Calculated properties

The reaction RuCp2 → Ru(C5H5)* + C5H5* (dissociative adsorption) on uncovered Mo(110) surface (surface supercell of 1.12 nm²) was studied in r2SCAN+rVV10, where its TS bond length r(Ru–C), shortest of 5 bonds broken in the reaction equals 2.13 Å, its length of the longest of 5 scissile Ru–C bonds in the TS geometry equals 3.29 Å and its lower bound on the imaginary frequency of the transition state equals 70 cm⁻¹.